According to r²SCAN+rVV10, the etch step *HfCl + HCl(g) → *HfCl-Cl + H (on 1 O), where Cl is shared with Hf (HCl splitting its H-Cl bond; once the site has reacted with 1 HCl) on clean (001) facet of m-HfO2 (1.06 nm² cell) (remark: not checked against measurements; the surface is metastable, as it has a lower form) has an intrinsic activation energy (relative to the adsorbed reactant) of 0.05 eV, a transition state energy with respect to the separated reactants of -0.25 eV, an Ea,rev of 0.87 eV and an overall activation barrier (maximum energy increase from any state to a subsequent one) of 0.05 eV.
According to r²SCAN+rVV10, a shorted metal-ferroelectric-metal structure of Pca2_1 Hf0.5Zr0.5O2(001) with Mo(110) as top and bottom electrodes (8 cation planes thick, ordered alloy, bcc Mo strained to fit the film, abrupt single-domain model, polarization counted from cubic fluorite, with Zr in place of all the outermost cations at its top interface, polarized away from the top interface) (remark: the same calculation in HSE06 missed its lab check) has an electron Schottky barrier height with polarization pointing away from the interface of 1.81 eV, a Φn (P pointing toward the interface) of 1.50 eV, a Φp (P pointing away from the interface) of 2.80 eV and a hole injection barrier at the electrode to which the polarization points of 3.10 eV.
At the DFT-PBEsol level, Ag_i diffusion in sinoite (Si2N2O) (path: the lowest for long-range travel along one line, charge +1) (remark: not checked against measurements) shows a minimum eigenvalue of ΔPij = Pij(saddle) − ⟨Pij(ground state)⟩, averaged over orientations, P being the elastic dipole tensor (positive for expansion) of 1.9 eV, a middle eigenvalue of ΔP = P_saddle − ⟨P_ground state⟩, with ⟨ ⟩ the average over orientations (positive for lattice expansion) of 2.5 eV and a highest principal value of the activation elastic dipole tensor (saddle point minus orientation-averaged ground state, positive for expansion) of 9.3 eV.
According to HSE06 + one-dimensional multiphonon theory, Hg on Ti's site in tetragonal SrTiO3 (space group I4/mcm) (net spin 0 μB at charge +2 and 1 μB at charge +1) (remark: one charge is never the lowest (negative U); depends on the cell's size; may include a distortion of the host itself; other routes probably dominate; such values missed their lab check badly, and real capture can be far faster) has a direct non-radiative multiphonon capture cross-section for holes at 150 K, defect initially in charge state +1 of 1.4e-17 cm², a direct non-radiative multiphonon capture cross-section for holes at 450 K, defect initially in charge state +1 of 8.2e-18 cm², a direct multiphonon hole capture coefficient at room temperature for the defect in charge state +1 of 6.8e-11 cm³/s and an Ea(σp) near 300 K, q = +1 before capture of -0.01 eV.
According to transition-state theory on rev-vdW-DF2//r²SCAN+rVV10, the reaction O-SnBr3* + H2O → O-SnBr2(OH)* + HBr (co-reactant's ligand exchange; following O-H* + SnBr4 → O-SnBr3* + HBr; the grafted Sn is bonded to one O of the surface) on hydroxylated α-cristobalite SiO2(101) (single silanols, 4.9 OH/nm²) (1.63 nm² cell) (remark: r2SCAN+rVV10 missed its lab check on barriers; the products lie above the transition state) has a log10(r/s⁻¹) per free site from the gas at 1 Torr and 100 °C of -1.2, a log10(r/s⁻¹) per free site from the gas at 1 Torr and 200 °C of -0.9, a log10(r/s⁻¹) per free site from the gas at 1 Torr and 300 °C of -0.7, a log10(r/s⁻¹) per free site from the gas at 1 Torr and 400 °C of -0.5, a common logarithm of the rate coefficient in s⁻¹ for reaction from the adsorbed state at T = 100 °C of -0.1 and a common logarithm of the rate coefficient in s⁻¹ for reaction from the adsorbed state at T = 200 °C of 2.4.
According to hybrid DFT (HSE06), the F_i-F_C associate in 4H-SiC (on the quasi-cubic site of C, net spin 0 μB at charge +2 and 1 μB at charge +1) (remark: from an extrapolated curve; such barriers missed their lab check, and real ones can be far lower) has an Eb,n (classical, CC diagram, q = +2 before capture) of 0.82 eV.
According to r²SCAN with a full core hole, an O atom (neighbours Ga at 1.93 Å (which has 4 O), Ga at 1.94 Å (4 O), In at 2.33 Å (5 O), In at 2.41 Å (5 O); 2.8 Å from the defect) at an O vacancy (charge +2; the missing O was bonded to 3 Ga; nearest metals Ga at 1.7 Å, Ga at 2.3 Å, Ga at 2.3 Å, Ga at 3.4 Å and Ga at 3.6 Å) in amorphous mixed oxide of indium, gallium and zinc in the atomic proportions 1:4:1 (remark: such values missed their lab check; a learned potential made the glass) has an oxygen K-edge absorption threshold shift ΔE relative to the same atom in the absence of the defect of -0.40 eV and an E_centroid(with defect) − E_centroid(without defect) for the same atom's O K-edge absorption of -0.44 eV.
According to DFT (r2SCAN), an In atom (bonded to 5 O at 2.05 to 2.29 Å) in indium gallium oxide (amorphous, 1 In per 2 Ga) (defect-free, quenched sample 8) (remark: such values missed their lab check, which had only other elements; a learned potential made the glass) has a QCC C_Q for In-115 of -94 MHz and an electric field gradient asymmetry parameter of 0.21.
According to rev-vdW-DF2//r²SCAN+rVV10, SF6 adsorbed on GaN(0001), with OH on three in four of the top Ga atoms and H2O on the rest (coverage 0.95 per nm², intact) (remark: not checked against measurements; the slab has an unscreened polarization field; the surface is metastable, as it has a lower form) has an electronic adsorption energy ΔE_ads, exothermic negative of -0.16 eV.
According to hybrid DFT (HSE06), Ga on Al's site next to a vacancy of Al in alpha-Al2O3 (space group R-3c) (charge 0, spin 3/2, about C1 symmetry, nucleus: O with 2 Al at 1.87 to 1.93 Å and 1 Ga at 2.03 Å, with the most spin) (remark: a state with opposed spins is lower; the ground state is unsure) has a smallest-magnitude principal value of the ¹⁷O hyperfine tensor of 24.2 MHz, a ¹⁷O principal hyperfine coupling constant (middle by magnitude) of 24.8 MHz, an oxygen-17 hyperfine interaction tensor eigenvalue farthest from zero of -96.9 MHz and a core correction A1c to the ¹⁷O Fermi-contact hyperfine coupling of 34.1 MHz.
At the B3LYP-D4/C-PCM with no outer waters level, As(C2H4NO2)(OH)3⁻ (aq) (seesaw, singlet, ligand bound by 1 amine N; ligand, in any protonation state: glycinate) shows a max. harmonic vib. freq. of 3778 cm⁻¹.
At the DFT (r2SCAN) level, antipolar o-HfO2 (Pbca) with 3.12% of cation sites occupied by La and 3.12% by V (stress-free, one quasi-random Hf30LaVO64 cell) (remark: not checked against measurements) shows an E − E_Pca2_1 of -8.5 meV per formula unit.
According to rev-vdW-DF2, an ordered monolayer of the sulfonic acid C12H26O3S (R-SO3H → RSO3* + H*, R = dodecyl, H* on a surface anion) on pristine (001) facet of monoclinic-phase ZrO2 (2.48 molecules per nm², 2 per cell) (remark: this kind of calculation missed its lab check; includes a rearrangement of the surface) has a z_max(molecules) − z_max(uncoated surface), excluding H atoms of 9.3 Å.
According to BEEF-vdW on rev-vdW-DF2 geometries, an ordered monolayer of the sulfonic acid C6H6O3S (R-SO3H → RSO3* + ½ H2, R = phenyl) on (111) face of bare nickel (3.85 molecules per nm², 2 per cell) (remark: not checked against measurements) has a reaction energy per molecule relative to the uncoated surface and gas-phase molecules (negative = favorable) of -0.96 eV and a Φ_bare of 5.28 eV.
According to DFT (r2SCAN), Na_Al in Ni2Al3 (space group P-3m1) (the lowest of the inequivalent sites) has a Bader charge on Na of 0.73 e, a Na magnetic moment of 0 Bohr magnetons, an Ω_rel of 7.4 Å³, a shortest Na-Ni interatomic distance of 2.52 Å and a shortest Na-Al interatomic distance of 2.76 Å.
At the DFT (r2SCAN) level, the O_i-Si_La associate in hexagonal La2O3 (charge -1, at a 4-fold site of O, C1 but nearly Cs symmetry, local vibrational mode: the highest of 5, mainly a stretch of Si-O) (remark: its lab check passed, but had no case like this; the structure may be metastable in r2SCAN) shows an isotopic shift in harmonic frequency when the defect's ¹⁶O is replaced by ¹⁸O of -30.6 cm⁻¹ and a harmonic vibrational frequency shift on substituting ³⁰Si for the defect's ²⁸Si of -10.8 cm⁻¹.
According to DFT-PBEsol, Al-doped polar orthorhombic ZrO2 (Pca2₁) with Al on 12.5% of cation sites and charge-compensating vacancies on 3.12% of O sites (clamped to the polar phase's (001) plane at 0% biaxial strain, in its own lowest orientation, one quasi-random Zr28Al4O62 cell) (remark: not checked against measurements; the best-oriented polar phase is strongly distorted) has a pseudocubic short-axis length of 5.019 Å, an intermediate edge length of the pseudocubic cell of 5.031 Å and a pseudocubic long-axis length of 5.225 Å.
According to DFT (r2SCAN), an O atom (bonded to 4 In at 2.20 to 2.23 Å) in indium gallium oxide (amorphous, 2 In per 1 Ga) (defect-free, quenched sample 6) (remark: such values missed their lab check; a learned potential made the glass; the sign means little, as η is near 1) has a C_Q(¹⁷O) of 3.30 MHz and an electric field gradient asymmetry parameter of 0.97.
According to B3LYP-D4/C-PCM, the transition state in the aqueous cleavage of the Ge-Si bond of Ge(SiH3)(OH)2-SiH3 (a cluster model of SiGe) by HF (no further explicit waters, etchant at 1 mol/L, direct path with no adduct; at this point: Ge-F forms, Ge-Si breaks and H transfer) has an interatomic distance r(Ge-Si) for the bond to the departing group of 2.759 Å, an imaginary frequency magnitude of 1077 cm⁻¹, an incipient Ge–F bond length of 2.462 Å and a bond angle between the attacking and departing groups of 71 °.
According to ωB97M-V//ωB97X-D3(BJ), the gas-phase dissociative ionization e⁻ + Sc(vinyl)3 → Sc(vinyl)2⁺ + C2H3 + 2 e⁻ (remark: not checked against measurements) has a 0 K thermochemical threshold energy of 9.13 eV.
At the optB88-vdW//rev-vdW-DF2 level, H–N bond cleavage in adsorbed NH, leaving H* and N*, on NiAl(100) with Al termination (remark: the same calculation in rev-vdW-DF2 missed its lab check) shows an Ea from the adsorbed reactant of 1.66 eV.
According to PBE0-D4//rev-vdW-DF2, the vaporization of solid HgI2 to HgI2(g) (layered structure, space group P42/nmc, 2 formula units per primitive cell) (remark: the same calculation in rev-vdW-DF2 missed its lab check on differences between like compounds; the volume may be wrong, to judge by measurements) has a static-lattice sublimation energy of 101.1 kJ/mol, a heat of sublimation at 298 K of 97.4 kJ/mol and a D4 London dispersion contribution to the sublimation energy (no vibrations) of 78.6 kJ/mol.
At the DD-RSH-CAM level, Ga_Pb in clausthalite (PbSe) shows a shortest Ga–Se separation, defect charge +1 of 2.45 Å and a Ga displacement from the ideal lattice site, charge state +1 of 0.69 Å.
At the ωB97X-D3(BJ) level, the transition state of the gas-phase silylation ReCl5 + SiH4 → Re(SiH3)Cl4 + HCl (triplet path) shows an imaginary frequency magnitude of 744 cm⁻¹, a rhenium–hydrogen interatomic distance for the additional bond joining the reactants of 1.85 Å, a Re-H Mayer bond order (extra bond between the reactants) of 0.25, a chlorine–silicon interatomic distance for the additional bond joining the reactants of 2.89 Å, a Cl-Si Mayer bond order (extra bond between the reactants) of 0.12 and a sum of Hirshfeld atomic charges Σq over the fragment from reactant 1 of -0.12 e.
According to ωB97M-V/SMD//B3LYP-D4, the attack of aqueous OH⁻, accompanied by N(CH3)4⁺, that breaks the Ge–Ge bond of the Ge cluster model Ge(GeH3)3-GeH3 (3 further explicit waters, etchant at 1 mol/L, its parts already together, direct path with no adduct) (remark: this method missed its lab check; ωB97M-V's barriers for Ge and SiGe are far above those from measured etch rates) has a gas-phase electronic energy component of the Gibbs free energy of activation at 25 °C of 8.2 kJ/mol, a ΔΔG‡_solv (continuum model, 25 °C) of 49.6 kJ/mol, a zero-point energy contribution to the Gibbs free energy of activation at 25 °C of -6.0 kJ/mol, a thermal contribution to the activation enthalpy (excluding zero-point energy) at 25 °C of 0.2 kJ/mol and a -TΔS term in the Gibbs free energy barrier at 25 °C of 58.0 kJ/mol.
At the hybrid DFT (HSE06) level, the Li_Ga-Fe_Ga associate in monoclinic Ga2O3 (in its lowest form at each charge) (remark: its two charges lie on unlike sites or axes; not checked against measurements) shows a trap level Et − Ev (-1/0) of 1.31 eV, a pressure coefficient of the energy separation from the VBM up to the (0/-1) level of 2 meV/GPa and a pressure coefficient of EC − ε(0/-1) of 44 meV/GPa.
At the ωB97M-V//ωB97X-D3(BJ) level, the gas-phase dissociative ionization e⁻ + Ge(hmds)(OH) → Ge(OH) + hmds⁺ (rearranged) + 2 e⁻ (hmds: bis(trimethylsilyl)amido) (remark: not checked against measurements) shows a 0 K thermochemical threshold energy of 9.47 eV.
According to RPBE, H diffusion along the coincidence interface between Rh (111) and the N-terminated (0001) face of WC-type TaN (matched at 16:13 surface cells, rotated by 13.9°, TaN strained by 1.5% and 1.5%) (remark: the same calculation in r2SCAN missed its lab check; an idealized interface) has a total activation energy for diffusion along [-101] of 0.50 eV, a total activation energy for diffusion along [1-21] of 0.50 eV, a change in diffusion activation energy from bulk to boundary (direction of lowest activation energy) of 0.13 eV and a ΔQ + E_seg for the direction of lowest activation energy, with ΔQ = Qgb − Q_bulk of -0.12 eV.
According to LAK on r²SCAN geometries, an In atom (with a share of the trapped electrons; neighbours O at 2.15, 2.23 and 2.44 Å; H at 1.99 Å; nearest metal In at 2.95 Å; 1.55 Å from the defect) at an O vacancy with one H 2.6 Å away (charge -1; as H on metal; the missing O was bonded to 3 In; the metals nearest to the vacant site are In at 1.6 Å, In at 2.2 Å, In at 2.5 Å, In at 2.8 Å and Ga at 3.0 Å) in indium gallium oxide (amorphous, 3 In per 1 Ga) (remark: such values missed their lab check, which had only other elements; a learned potential made the glass; it may ionize in a larger cell; metals trap two of the electrons, and in HSE06 such forms are almost never as stable as charge +1) has a QCC C_Q for In-115 of -330 MHz and an electric field gradient asymmetry parameter of 0.49.
At the transition-state theory with Eckart tunneling on CCSD(T)//ωB97X-D3(BJ) level, TaH2Cl3 + H2 → TaH3Cl2 + HCl (gas-phase protonolysis) (remark: the same calculation in ωB97M-V missed its lab check on rates; its basis overbinds saddles with such heavy atoms, so the barrier is probably too low) shows a log₁₀[k∞(100 °C)/(cm³ molec⁻¹ s⁻¹)] of -29.5, a log₁₀[k∞(200 °C)/(cm³ molec⁻¹ s⁻¹)] of -25.7, a log₁₀[k∞(300 °C)/(cm³ molec⁻¹ s⁻¹)] of -23.1 and a log₁₀[k∞(400 °C)/(cm³ molec⁻¹ s⁻¹)] of -21.3.
At the rev-vdW-DF2 level, Al(iPr-amd)Cl2 adsorbed on Al/Cu-terminated θ-CuAl2(101) (iPr-amd: N,N'-diisopropylacetamidinate) shows a longest Al–N bond in the adsorbed species of 2.16 Å, a longest C–N bond in the adsorbed species of 1.51 Å and a longest Al–Cl bond in the adsorbed species of 2.65 Å.
According to PBE0-D3(BJ) on r²SCAN+rVV10 geometries, the reaction Si-O + HF → Si-F + H-O of one molecule with one Si-O bond in amorphous La2Si2O7 (at one 1.64 Å bond picked for a low product, with the attacked Si bonded to 4 O, and the leaving O to 1 Si and 2 La at angles of 96° and 108° to the bond) (remark: not checked against measurements; a learned potential made the glass; other bonds change too; the search is unsure in glasses with a metal) has an E(pre-reaction complex) − E(empty glass) − E(free molecule) of -0.65 eV.